gas-phase reaction AlFI2 → AlF + I2; rev-vdW-DF2//PBE0-D3(BJ) (remark: not checked against measurements); reaction enthalpy at 298 K: 291.9 kJ/mol